Computed values

[HSE] LaCa4Sr2 (P3m1), neutral Sr on the La site, 28-atom cell: average DOS within approximately ±0.4 eV of the Fermi level = 1.074 states/eV per atom
[GGA-PBEsol] LaPd4Ga (Cmmm), In substituting for Ga, 1 in 6: average DOS within approximately ±0.4 eV of the Fermi level = 0.354 states/eV per atom
[HISS] IrNb (P4/mmm): average DOS within approximately ±0.4 eV of the Fermi level = 0.638 states/eV per atom
[WC] Co3AsO8 (R-3m), As-site Bi, 1 in 4: average DOS within approximately ±0.4 eV of the Fermi level = 0.719 states/eV per atom, DOS spin polarization near EF = -52.47 %, total spin moment per cell = 7.426 μ_B, maximum local spin moment = 0.479 μ_B
[GGA-PBEsol] AuPd2RhMg4 (R-3m), neutral Mg on the Rh site, 32-atom cell: average DOS within approximately ±0.4 eV of the Fermi level = 0.383 states/eV per atom
[HSE] W2N (P63/mmc): average DOS within approximately ±0.4 eV of the Fermi level = 0.404 states/eV per atom
[r²SCAN+rVV10] Pt3GaO8 (R-3m), Si substituting for Ga, 1 in 4: average DOS within approximately ±0.4 eV of the Fermi level = 0.527 states/eV per atom
[optPBE-vdW] La2Ag4ZnAl3 (C222), Si substituting for Al (4-fold site), 1 in 9: average DOS within approximately ±0.4 eV of the Fermi level = 0.640 states/eV per atom
[r²SCAN] B2 TiCo (Pm-3m), Sb substituting for Ti, 1 in 16: average DOS within approximately ±0.4 eV of the Fermi level = 0.608 states/eV per atom, DOS spin polarization near EF = 68.47 %, total spin moment per cell = 15.66 μ_B, maximum local spin moment = 1.448 μ_B
[r²SCAN-L] InPd3Nb12 (Pmmm): average DOS within approximately ±0.4 eV of the Fermi level = 1.097 states/eV per atom
[GGA-PBEsol] Ti3InN2 (P63/mmc), neutral In-on-Ti antisite (6-fold site), 48-atom cell: average DOS within approximately ±0.4 eV of the Fermi level = 0.531 states/eV per atom
[GGA-PBEsol] Sn6CuAu3Ni2 (P-31m), Au-site Ag (next to 2 Ni and 6 Sn), 1 in 9: average DOS within approximately ±0.4 eV of the Fermi level = 0.406 states/eV per atom
[MS0] SnMgBaAs2 (Cc), Ba-site Ca, 1 in 6: average DOS within approximately ±0.4 eV of the Fermi level = 0.139 states/eV per atom
[r²SCAN] Hf5ScN6 (C2/m), N-site S (site 1 of 2), 1 in 18: average DOS within approximately ±0.4 eV of the Fermi level = 0.293 states/eV per atom
[HSE12s] BaMgAgGe2 (I-4m2): average DOS within approximately ±0.4 eV of the Fermi level = 0.240 states/eV per atom
[HISS] WPdNi2Ge2 (P4mm): average DOS within approximately ±0.4 eV of the Fermi level = 0.426 states/eV per atom